Simulation summary

With r2SCAN, we obtain for V6MoW3 in Amm2 a lowest optical phonon at the zone centre (negative if imaginary) of 89.66 cm⁻¹.

With r2SCAN, we obtain for Gd2S3-type Y2O3 in Pnma a lowest optical phonon at the zone centre (negative if imaginary) of 72.33 cm⁻¹, a mean electronic relative permittivity of 4.393 and a long-wavelength refractive index (mean over directions) of 2.096. As measured, Y2O3 (Ia-3) has an electronic permittivity of 3.7 (from n squared). As measured, Y2O3 (bixbyite, Ia-3) has a refractive index of 1.91 (at 589 nm).

With PET-OMat-S (machine-learned potential), we obtain for CuScSe2 in I-42d a lowest optical phonon at the zone centre (negative if imaginary) of 49.07 cm⁻¹.

Calculations on LuOs2Al2B in P4/mmm with HSE06 yield a lowest optical phonon at the zone centre (negative if imaginary) of 23.35 cm⁻¹.